Computed values

Rh(MeCp)(chd) adsorbed on Rh(211), chd: 1,3-cyclohexadiene by rev-vdW-DF2 => shortest adsorbate-surface Rh-Rh bond length 2.70 angstrom, nearest-neighbour C_ads–Rh_surf distance 2.04 angstrom, longest C-C bond length in the adsorbate 1.54 angstrom, longest Rh–C bond in the adsorbed species 2.32 angstrom